DFT results

DFT-r2SCAN gives Ca₈ZnGa₂ in No. 12 a spectral position of the reflectivity minimum of 580 nm and a reflectance at the dip minimum of 53 %.
DFT-r2SCAN predicts that Y₂Zn₅Si in No. 63 has a spectral position of the reflectivity minimum of 500 nm and a reflectance at the dip minimum of 48 %.
DFT-r2SCAN gives CuCo5S8 in F-43m a spectral position of the reflectivity minimum of 400 nm and a reflectance at the dip minimum of 36 %.
DFT-r2SCAN predicts that YSbS in No. 129 has a spectral position of the reflectivity minimum of 560 nm and a reflectance at the dip minimum of 37 %.
DFT-r2SCAN gives Sc₂InAl₂ in No. 127 a spectral position of the reflectivity minimum of 550 nm and a reflectance at the dip minimum of 51 %.
DFT-r2SCAN predicts that Y₂ScHf₃N₆ in No. 12 has a spectral position of the reflectivity minimum of 470 nm and a reflectance at the dip minimum of 1 %.
DFT-r2SCAN predicts that SrPdGeSi₂ in No. 107 has a spectral position of the reflectivity minimum of 600 nm and a reflectance at the dip minimum of 45 %.
DFT-r2SCAN predicts that Ag3Au2Zn4 in C2/m has a spectral position of the reflectivity minimum of 480 nm and a reflectance at the dip minimum of 49 %.
DFT-r2SCAN predicts that ZrZnGe2 in P4/nmm has a spectral position of the reflectivity minimum of 430 nm and a reflectance at the dip minimum of 51 %.
DFT-r2SCAN predicts that Sr₂Au₄SnSi₃ in No. 115 has a spectral position of the reflectivity minimum of 540 nm and a reflectance at the dip minimum of 44 %.
DFT-r2SCAN gives V₂MoRu in No. 225 a spectral position of the reflectivity minimum of 660 nm and a reflectance at the dip minimum of 60 %.
r2SCAN+U+rVV10 predicts that CuRuO₄ in No. 88 has a spectral position of the reflectivity minimum of 440 nm and a reflectance at the dip minimum of 27 %.
DFT-r2SCAN gives Mg₃Pt₂Ga₃ in No. 63 a spectral position of the reflectivity minimum of 420 nm and a reflectance at the dip minimum of 47 %.
DFT-r2SCAN gives YRuIn₅ in No. 123 a spectral position of the reflectivity minimum of 650 nm and a reflectance at the dip minimum of 50 %.
DFT-r2SCAN gives CoAlSi in F-43m a spectral position of the reflectivity minimum of 410 nm and a reflectance at the dip minimum of 23 %.
DFT-r2SCAN predicts that MoRu₃ in No. 25 has a spectral position of the reflectivity minimum of 610 nm and a reflectance at the dip minimum of 66 %.